DFT results

Ag2CsI3 (Pnma, no. 62) by r²SCAN+rVV10 => conduction-band effective mass 0.32 m0
TaHfMg2N4 (P2/m, no. 10) by r2SCAN => ρλ figure of merit along the worst transport axis 30.8 ×10⁻¹⁶ Ω m²
Co2Ti3 (P4/mmm, no. 123) by r²SCAN + spin-orbit coupling => spin contribution to the magnetization 0.27 T
PdCuRbF5 (Imma, no. 74) by r²SCAN+U => maximum spin moment within an atomic sphere 0.81 Bohr magnetons, average spin splitting in the highest 1 eV of occupied states 0.008 eV, average spin splitting within 1 eV above the conduction band minimum 0.026 eV, energy by which the best altermagnetic configuration is favored over the best non-altermagnetic one 0.0 meV per magnetic atom
TiCuKTeSeS (P21/m, no. 11) by r2SCAN => electric field gradient V_zz at K -1.37 ×10²¹ V/m², EFG asymmetry (K) 0.19, K quadrupolar coupling magnitude 1.99 MHz, highest nuclear quadrupole resonance frequency of potassium 1.00 MHz, electric field gradient V_zz at Cu 1.79 ×10²¹ V/m², EFG asymmetry (Cu) 0.46
CoSr2AsN (P4/mmm, no. 123) by r2SCAN => Co 3d orbital occupancy per atom 7.5, occupied Co 3d band center relative to the Fermi level -2.45 eV, As 4s orbital occupancy per atom 1.8, occupied As 4s band center relative to the Fermi level -10.01 eV, As 4p orbital occupancy per atom 4.6, occupied As 4p band center relative to the Fermi level -1.88 eV
Y3Fe4B4C3 (I4/mmm) by r2SCAN => average Bader charge of Y 1.87 e, average Bader charge of Fe 0.19 e, average Bader charge of B 0.21 e, average Bader charge of C -2.39 e
NbAgSe2 (P63/mmc, no. 194) by r2SCAN => free-carrier plasma frequency 1.31 eV, root mean square (RMS) electron velocity on the Fermi surface 2.98 ×10⁵ m/s, product of resistivity and mean free path 90.2 ×10⁻¹⁶ Ω m², lowest Drude plasma frequency 1.24 eV, ω_p,max 1.34 eV, product of bulk resistivity and mean free path (ρ_0λ) along the optimal axis 79.1 ×10⁻¹⁶ Ω m²
Zn3Ag3Mg (P63/m, no. 176) by r2SCAN => ρλ figure of merit along the worst transport axis 13.8 ×10⁻¹⁶ Ω m²
MoNbBa2O6 (Fm-3m, no. 225) by r²SCAN+U => energy offset ΔE to the next same-spin valence band 0.43 eV
C4H14F2N2O10P2U2 (P-1, no. 2) by r²SCAN+rVV10 => C44 21.0 GPa, C55 11.6 GPa, C66 10.6 GPa, C14 0.0 GPa, C15 3.9 GPa, C16 -8.0 GPa
Lu2CAt2 (P-3m1) by r²SCAN+rVV10 shifted to the HSE06 gap => refractive index at 589 nm (E ⊥ c) 3.21, c-axis refractive index at 589 nm 3.05
UDy2Ca3N6 (C2/m, no. 12) by HSE06 (remark: 4f levels left out) => calculated minimum vertical gap between the valence and conduction bands 2.76 eV, calculated band-gap energy (incl. SOC) 2.54 eV, calculated minimum vertical band gap in the presence of SOC 2.59 eV
La2AgGaSe5 (Cmc21) by r²SCAN+rVV10 => average volume of silver atoms by Bader partitioning 19.4 Å³, average volume of lanthanum atoms by Bader partitioning 21.6 Å³, average volume of gallium atoms by Bader partitioning 13.9 Å³, average volume of selenium atoms by Bader partitioning 29.2 Å³
InBiS3 (Ama2, no. 40) by r²SCAN+rVV10 => hole density-of-states effective mass 2.5 m0, N_v at 300 K 9.9e+19 cm^-3, energy separation between the two highest valence bands 0.24 eV
Ba4NiZn3 (Pmm2) by r2SCAN => colour parameter L* 81, CIELAB a* -1, yellowness (b*) 5, C*_ab 5
C8H6N4O8 (P21/c, no. 14) by r²SCAN+rVV10 => hull distance 668 meV atom⁻¹, E_coh per atom 4.67 eV/atom, mass per unit volume 1.74 g/cm³
TiRb2P2 (Ibam, no. 72) by r²SCAN+rVV10 shifted to the HSE06 gap => RI at 589 nm (along a) 2.85, refractive index n_b at 589 nm 2.67, c-axis refractive index at 589 nm 1.75
RhLa2Te (R-3m, no. 166) by r²SCAN+rVV10 => N_5d(E_F) of La in states/(eV·La atom) 0.84, N_4f(E_F) of La in states/(eV·La atom) 0.076, N_4d(E_F) of Rh in states/(eV·Rh atom) 0.086, N_5s(E_F) of Te in states/(eV·Te atom) 0.011, N_5p(E_F) of Te in states/(eV·Te atom) 0.16
ZnPtSc2 (P4/mmm, no. 123) by r2SCAN => average volume of scandium atoms by Bader partitioning 11.1 Å³, average volume of platinum atoms by Bader partitioning 27.1 Å³, average volume of zinc atoms by Bader partitioning 22.9 Å³
In5Pt2Ca (Immm, no. 71) by r2SCAN => free-carrier plasma energy without interband screening 4.83 eV, lowest of the three principal unscreened plasma energies 4.57 eV, energy of the lowest plasmon mode 12.35 eV, plasmonic figure of merit −ε′/ε″ at 633 nm 0.43, absorptance averaged over the solar spectrum in the opaque limit 36 %, T_lum (film thickness 10 nm) 21 %
Tutton salt Rb2Co(SeO4)2·6H2O by r²SCAN+U => energy offset ΔE to the next same-spin valence band 0.00 eV, splitting between the highest spin-up and highest spin-down valence states 0.37 eV
InNi2Sc6 (Immm, no. 71) by r2SCAN => absorption cross section per unit volume of a small sphere in water from 400 to 700 nm 18 μm²/μm³, absorption cross section per unit volume of a small sphere in water from 700 to 1350 nm 5.0 μm²/μm³
RhScSb (Pnma, no. 62) by r2SCAN => ε″ (interband, 0.5 eV) 34, ε″ (interband, 0.75 eV) 19, ε″ (interband, 1 eV) 23, ε″ (interband, 1.25 eV) 19, ε″ (interband, 1.5 eV) 15, ε″ (interband, 2 eV) 14
RuLiO2 (Pnnm, no. 58) by r2SCAN => total magnetic moment per atom 0.04 μB per atom
Ce2CaSrAs4 (P2/m, no. 10) by r²SCAN+rVV10 => electric field gradient V_zz at Sr -1.58 ×10²¹ V/m², EFG asymmetry (Sr) 0.11, Sr quadrupolar coupling magnitude 11.6 MHz, highest nuclear quadrupole resonance frequency of strontium 1.94 MHz, electric field gradient V_zz at Ca -0.52 ×10²¹ V/m², EFG asymmetry (Ca) 0.10
C7H6AgF3N4O3S (P21, no. 4) by r²SCAN+rVV10 => mass per unit volume 2.38 g/cm³
CsLiPuBr5 (C2/c) by r²SCAN+rVV10 => density of states effective mass for electrons 9.0 m0, N_c at 300 K 6.8e+20 cm^-3, energy distance to the next-lowest conduction band with the same spin orientation 0.00 eV, energy of the opposite-spin conduction band minimum above the CBM 1.66 eV, effective mass of a hole (m*_h) 46 m0, hole density-of-states effective mass 13 m0
Ir2RhTa (P4/mmm, no. 123) by r2SCAN => free-carrier plasma energy without interband screening 5.42 eV, lowest of the three principal unscreened plasma energies 5.24 eV, energy of the lowest plasmon mode 14.09 eV, absorptance averaged over the solar spectrum in the opaque limit 41 %, T_lum (film thickness 10 nm) 10 %, hyperbolic bandwidth 0.00 eV
C12H11ClFeO (P21) by r²SCAN+rVV10 => Fe 3d orbital occupancy per atom 6.7, DOS-weighted average of E − E_VBM over occupied Fe 3d states -0.59 eV, H 1s orbital occupancy per atom 0.7, DOS-weighted average of E − E_VBM over occupied H 1s states -6.83 eV, C 2p orbital occupancy per atom 2.8, DOS-weighted average of E − E_VBM over occupied C 2p states -5.35 eV
C12H24MnN6O8 (P-1, no. 2) by r²SCAN+rVV10 => electron eff. mass (14° off the (100) normal) 4.8 m0, effective electron mass along a direction 3° from [010] 7.4 m0
Sc5Sn3 (P63/mcm) by r2SCAN (remark: metallic, and in good metals electrons carry most of the heat) => ratio of bulk to shear moduli (K/G) 1.38, P-wave velocity V_P 5.44 km/s, shear-wave speed c_s 3.30 km/s, v_m 3.65 km/s, T_Debye 380 K, minimum lattice thermal conductivity κ_min 0.82 W/(m K)